Crystal  Space group  System  Functional  Remark  Result  measured
ordered Ge0.5Sn0.5Se2  -  free-standing 2D crystal, biaxial strain ε∥ = +1.6%  hybrid DFT (HSE06)  -  calculated band gap Eg 1.02 eV  -
hexagonal Sc2GaAlO6  P-6m2, no. 187  under uniaxial strain of -2.25% in the [1-100] direction  DFT-PBEsol  -  average volume per atom 10.6 A^3/atom  -
NiAs-type NbS  P63/mmc, no. 194  -  CHGNet 0.3.0 (machine-learned potential)  without LO-TO splitting  highest-frequency Γ mode without LO–TO splitting 261 cm^-1  -
MgZn3O4  P3m1  +1% biaxial strain in the (0001) plane  DFT-PBE  -  strain energy 1.639 meV/atom; average in-plane stress (tensile positive) 2.012 GPa  -
rhombohedral Cd3ZnSSe3  R3m, no. 160  -  rev-vdW-DF2  -  heat of formation -0.65 eV atom⁻¹  -
hexagonal WS2  P63/mmc, no. 194  at 3 GPa  PBE+D3(BJ)  -  cell length a 3.129 Å; unit-cell edge length c 11.77 Å; theoretical density 8.252 g/cc; mean distance to the closest neighbouring atom 2.398 Å; minimum distance from W to its nearest neighbors 2.398 Å; maximum first-shell bond length around tungsten 2.398 Å  WS2 (2H, P63/mmc) at ambient pressure: a = 3.154 Å; WS2 (tungstenite, P63/mmc) at ambient pressure: density = 7.7325 g/cm³ (X-ray)
orthorhombic V2SnSiO8  Imm2, no. 44  -  MACE-MPA-0 (machine-learned potential)  -  B0 225 GPa  -
K2NiF4-type Sr2MnO4  -  under uniaxial strain of +1% in the [110] direction  DFT (r2SCAN)  doubtful  me* 0.38 m_0  -
MoSeTe  -  sheet, +0.75% uniaxial strain in its plane, at right angles to a shortest lattice vector  Stillinger-Weber (force field)  -  strain energy 0.530 meV/atom; uniaxial membrane stress (negative in compression) 0.660 N/m  -
rhombohedral ScRuNi2O6  R3, no. 146  -  DFT-PBEsol  not the ground state; doubtful  heat of formation -1.62 eV atom⁻¹  -
monoclinic LiMn3O4  C2/m, no. 12  -  DFT (r2SCAN)  -  magnetic moment per atom 0.62 μ_B/atom  -
AsTe  Fm-3m  +2.4% uniaxial strain along [111]  DFT (r2SCAN)  doubtful  density of states within about 0.2 eV of the Fermi energy 0.522 states/eV per atom; ⟨vF⟩ 14.93 10⁵ m/s; strain energy 1.689 meV/atom  -
hexagonal Co2Pt2SiGe  P-6m2, no. 187  -  DFT-PBE  -  density of states within about 0.2 eV of the Fermi energy 0.673 states/eV per atom; spin polarization around the Fermi energy -34.62 %; highest spin moment of any atom 1.187 μB  -
tetragonal Ca6As2Cl3Br3  P4mm, no. 99  -  DFT-PBEsol  -  average volume per atom 27.6 A^3/atom  -
tetragonal SrZrO3  I4/mcm  -  DFT-PBE  doubtful  harmonic average of the effective mass of holes over crystal directions 2.545 m_0  -
hexagonal HfMoN2  P-6m2, no. 187  -  DFT-PBEsol  -  heat of formation -1.05 eV atom⁻¹  -